First-principles data

zirconium trialuminide (Al3Zr) in No. 139, random substitution of zirconium by aluminum, D0₂₃-type, 2.9 in every 100 lattice sites, corresponding to 12% of the zirconium sites
functional: r2SCAN on PBEsol geometries
rough share of the projected density of states at the Fermi level (on Zr): 68 %
rough share of the projected density of states at the Fermi level (on Al): 32 %

an isolated pair of neutral Nb and La atoms, lowest electronic state found, relative to the separate atoms
functional: scalar-relativistic r2SCAN
remark: not checked against measurements
interaction energy (0.8 Å apart): 632.0 eV
interaction energy (0.9 Å apart): 400.1 eV
interaction energy (1 Å apart): 259.6 eV

the reaction Ru(chd)(CO)3* → Ru(chd)(CO)2* + CO* on Ru(0001) precovered with 10.1 H per nm², 1.59 nm² cell, chd: 1,3-cyclohexadiene
functional: r2SCAN+rVV10//rev-vdW-DF2
remark: the same calculation in rev-vdW-DF2 missed its lab check on clean surfaces' barriers; the search may have missed a lower arrangement of the layer; no saddle was found on the path
energy of the proposed path's top above the adsorbed reactant: 0.11 eV
energy of the proposed path's top relative to the gas-phase reactant: -3.62 eV
energy of the proposed path's top less that on the clean surface, both relative to the gas: 0.55 eV

bimolecular oxidative-addition reaction between Co(CO)2(NO)(g) and HCl(g) producing CoHCl(CO)2(NO)(g)
functional: PBE0-D3(BJ)//ωB97X-D3(BJ)
remark: the same calculation in ωB97M-V missed its lab check on transition metals' reaction enthalpies; spin-contaminated; the path may end in a higher isomer of the product
reaction enthalpy at 298 K: -11.1 kJ/mol

MoH2Cp adsorbed on Mo/N-terminated β-Mo2N(001)
functional: rev-vdW-DF2
remark: this method missed its lab check
formation energy (against Mo(s), CH4(g) and H2(g)): 3.68 eV

Ba + Ba system (two neutral atoms in free space), most stable electronic state found
functional: scalar-relativistic r2SCAN
highest occupied orbital energy (2.4 Å apart): -2.62 eV
highest occupied orbital energy (2.6 Å apart): -2.55 eV
highest occupied orbital energy (2.8 Å apart): -2.55 eV
highest occupied orbital energy (3 Å apart): -2.59 eV
highest occupied orbital energy (3.25 Å apart): -2.58 eV

α-quartz silicon dioxide, P_Si-O_i associate, charge -1, atom: Si with 5 O at 1.67 to 1.84 Å and 1 P at 2.61 Å, 1.8 Å from the defect
functional: PBEsol ΔSCF on r2SCAN geometries
remark: such values missed their lab check; the frozen core may make Si's shifts 10 to 20% too large
core-level Si 2p binding-energy shift (relative to the perfect crystal): -1.49 eV

distorted cubic TaN(100) without adsorbates, C atom (in C3H10NSi; bonded to 3 H and Si, and to Ta of the surface) of reacted SiMe3(NHSiMe3) (split into C3H10NSi (on Ta) and C3H9Si (on Ta)), θ = 0.65 nm⁻²
functional: RPBE ΔSCF on r2SCAN+rVV10 geometries
remark: its lab check passed, but had no case like this; the thin slab distorts; the surface is metastable, as it has a lower form; the slab is probably too thin, so it may be 0.4 eV off; other products may be lower
core-level C 1s binding energy (from the Fermi level, calibrated to one measured line): 284.85 eV

amorphous In-Zn oxide (In:Zn = 1:5), 12 O atoms (those within 4 Å of the defect) at an O vacancy holding one H (charge +1; as H on metal; the missing O was bonded to 4 Zn; nearest metals Zn at 1.9 Å, Zn at 2.0 Å, Zn at 2.0 Å, Zn at 2.8 Å and Zn at 3.1 Å)
functional: DFT (r2SCAN)
remark: not checked against measurements; a learned potential made the glass; without the cell's charged background, about 0.2 eV higher per unit of positive charge
mean initial-state O 1s binding-energy shift (relative to the same atoms without the defect): -0.03 eV

ZnO with 25% cation-site Ca doping in the layered-hexagonal (h-BN-type) phase, layers held planar, unstressed, disorder represented by a single Zn36Ca12O48 quasirandom cell
functional: HSE06 on r2SCAN+rVV10 geometries
remark: not checked against measurements
highest filled level relative to the wurtzite phase's (aligned at the anions): 0.11 eV
lowest empty level relative to the wurtzite phase's (aligned at the anions): 0.02 eV

gaseous Ir(Me-amd)(CO)2⁻, doublet, anion of: dicarbonyl(N,N'-dimethylacetamidinato)iridium
functional: ωB97X-D3(BJ)
zero-point energy: 3.972 eV

monoclinic zirconium dioxide, point defect Rh_Zr, net spin moment: 3 μB for charge +2, 2 μB for charge +1
functional: hybrid DFT (HSE06)
remark: the same atoms are lower as another defect; the host also self-traps holes; such energies were too low in their lab check
vertical photoionization energy (hole release from charge +2): 1.57 eV

the gas-phase dissociation GeF2(OH)⁺ → GeF2 + OH⁺
functional: ωB97M-V//ωB97X-D3(BJ)
remark: not checked against measurements
dissociation energy at 0 K: 5.57 eV

intermetallic Cu2Al3 in No. 164, single Al self-diffusion hop by the vacancy mechanism, 2.8 Å hop from the Al 2d site to a symmetry-equivalent site, Δr = (0.33, 0.67, 0.3) in fractional coordinates
functional: RPBE + a wind-force scattering model
remark: the same calculation in r2SCAN missed its lab check
electron-wind coefficient K, the wind's effective charge times the resistivity (negative if pushed along the electron flow) (current along the jump): -74 μΩ cm

gas-phase dissociation ZrCl2(NMe2)2 → ZrCl2(NMe2) + NMe2
functional: PBE0-D3(BJ)//ωB97X-D3(BJ)
remark: not checked against measurements
bond dissociation energy at 0 K: 3.68 eV

palladium zinc selenide Pd5ZnSe in No. 123, after r2SCAN structural relaxation
functional: LAK + Boltzmann transport with a constant mean free path
remark: the same calculation in r2SCAN missed its lab check; a component's sign depends on the scattering that is assumed
ordinary weak-field Hall coefficient at 295 K (negative if electron-like) (field along a): 7.81 ×10⁻¹⁰ m³/C
ordinary weak-field Hall coefficient at 295 K (negative if electron-like) (field along c): -0.853 ×10⁻¹⁰ m³/C
ordinary weak-field Hall coefficient at 295 K (negative if electron-like) (averaged over directions): 4.92 ×10⁻¹⁰ m³/C

chlorinated (0001) surface of α-Al2O3 bearing 5.1 terminal chlorine atoms and 5.1 bridging OH groups per square nanometer, etch step *AlCl + *OH + HF(g) + HF(g) → *AlCl-F + HF(g) + H2O(g) (HF turning OH into H2O, with a second HF as the proton's relay), supercell cross-section 1.37 nm²
functional: r2SCAN+rVV10
O-Al distance at the transition state (a bond that the reaction breaks, longest of 3): 2.68 Å
lower bound on the transition state's imaginary frequency: 331 cm-1

alpha-gallium(III) oxide in No. 167, point defect Mg_Ga
functional: DD-RSH-CAM
remark: a charge may not be stable; the carriers may be the host's own; the host's gap may be too wide; this method missed its lab check
transition level above valence band (+1/0): 1.75 eV
transition level below conduction band (+1/0): 4.15 eV

He + Rb system (two neutral atoms in free space), lowest-energy state found, classical scattering from the repulsive branch, as a function of c.m. collision energy
functional: scalar-relativistic PBE0
remark: not checked against measurements
momentum-transfer cross section (at 100 eV): 1.69 Å²
momentum-transfer cross section (at 300 eV): 0.792 Å²
momentum-transfer cross section (at 1000 eV): 0.288 Å²
momentum-transfer cross section (at 3000 eV): 0.0998 Å²

gas-phase dissociative electron attachment e⁻ + SnH2(NCMe) → SnH(NCMe)⁻ (as loosely held pieces) + H, NCMe: acetonitrile
functional: r2SCAN-D4//ωB97X-D3(BJ)
remark: not checked against measurements
thermochemical threshold energy at 0 K: 1.44 eV

5-atom Ti nanocluster on ML h-BN, most stable cluster geometry obtained, surface reaction not included
functional: DFT (PBEsol)
remark: the same calculation in r2SCAN+rVV10 missed its lab check
binding energy per atom against isolated adatoms (positive if bound): 2.46 eV
energy to detach one atom as an isolated adatom: 3.17 eV
energy per atom relative to the bulk metal: 2.24 eV
binding energy per atom against free atoms (positive if bound): 3.59 eV
energy to split into adsorbed clusters of 3 and 2 atoms: 3.55 eV

amorphous InGaZnO4 (cooled at 3 K/ps), In atom (bonded to 6 O; 3.88 Å from the defect) at an O vacancy (charge 0; the missing O was bonded to 2 In and 1 Ga; nearest metals Ga at 1.6 Å, In at 1.8 Å, In at 2.4 Å, Ga at 3.3 Å and Zn at 3.4 Å)
functional: DFT (r2SCAN)
remark: such values missed their lab check, which had only other elements; a learned potential made the glass; the sign means little, as η is near 1
quadrupole coupling C_Q of ¹¹⁵In: -224 MHz
field-gradient asymmetry η: 0.90

hydrogen interstitial defect in amorphous In-Ga-Zn oxide of metal composition In:Ga:Zn = 5:1:3, sample average
functional: r2SCAN + transition-state theory
remark: a learned potential made the glass; the activation energy is too high, to judge by measurements
log10 of the defect's diffusivity in cm²/s (charge +1, at 100 °C): -19.4
log10 of the defect's diffusivity in cm²/s (charge +1, at 200 °C): -15.6
log10 of the defect's diffusivity in cm²/s (charge +1, at 300 °C): -13.1
log10 of the defect's diffusivity in cm²/s (charge +1, at 400 °C): -11.3

pair of identically oriented InSe monolayers undergoing interlayer slip from AbbA BccB to AbbA CaaC stacking, biaxial strain of +2%, stacking sequence read from the bottom up, capital letters denote anions
functional: HSE06-D3(BJ) on r2SCAN+rVV10 geometries
remark: not checked against measurements
change in the electrostatic potential step (vacuum above minus below): -23.7 mV
switchable 2D polarization (half the magnitude of the change in the vertical dipole per area): 0.105 pC/m

dissociation of SiCl3OC(CH3)(CHC(CH3)(O))* into acac* and SiCl3* on Si-terminated NiSi2(111), acac: acetylacetonate
functional: r2SCAN+rVV10//rev-vdW-DF2
remark: the same calculation in rev-vdW-DF2 missed its lab check; a lower, chelated state may have been missed; only an estimate, as no saddle converged
activation barrier from the adsorbed reactant: 1.39 eV

the gas-phase reaction SbMe2(OEt) → SbMe2 + OEt
functional: CCSD(T)//PBE0-D3(BJ)
remark: not checked against measurements
bond dissociation enthalpy at 298 K: 297.1 kJ/mol

hydroxylated monoclinic HfO2(-111), with 2.3 terminal OH and 2.3 bridging OH per nm², band of the bend of CH bonded to two C (mixed with the C-C stretch of CH bonded to two C; the 5th highest in wavenumber of 9 such; one mode per cell) at the reacting site after the step OH* + aniline → NHPh* + H2O, 1.3 nm² cell
functional: DFT (PBEsol)
remark: not checked against measurements; the product may have lower forms
infrared intensity (per cell, field normal to the surface): 0.1 km/mol

interstitially incorporated Zn in amorphous InGaZnO4, net charge +2, mean of the cells
functional: DFT (r2SCAN)
remark: a learned potential made the glass
Bader charge of Zn (at the start of migration): 1.31 e
net spin moment (at the start of migration): 0 μB
distance from Zn to its nearest atom (at the start of migration): 1.94 Å
strain energy of the glass (at the start of migration): 2.42 eV

reactant complex of the gas-phase abstraction Ir(acac)(cod) + OH → Ir(cyclo[CH2CH2CHCHCH2CHCHCH])(acac) + H2O, doublet; acac: acetylacetonate, cod: 1,5-cyclooctadiene
functional: PBE0-D3(BJ)//ωB97X-D3(BJ)
remark: not checked against measurements
enthalpy at 298 K relative to the separated reactants: -135.1 kJ/mol

lone antimony adatom on monolayer WS2, without surface reaction
functional: rev-vdW-DF2
remark: the same calculation in r2SCAN+rVV10 missed its lab check
binding energy against the free atom (positive if bound): 0.29 eV

reaction Cu(dmap)2(g) → Cu(s) + 2 CH3N(CH3)CH2C(CH3)O(g) + H2(g), dmap: 1-dimethylamino-2-propoxide
functional: RPBE//rev-vdW-DF2
remark: this method missed its lab check, putting depositions too far uphill
electronic reaction energy: -0.35 eV
reaction free energy with each gas at 1 bar (200 °C): -2.44 eV
reaction free energy with each gas at 1 bar (300 °C): -2.81 eV
reaction free energy with each gas at 1 bar (400 °C): -3.18 eV

gas-phase dissociative electron attachment e⁻ + PHMe → PH + CH3⁻
functional: r2SCAN-D4//ωB97X-D3(BJ)
remark: not checked against measurements
thermochemical threshold energy at 0 K: 2.85 eV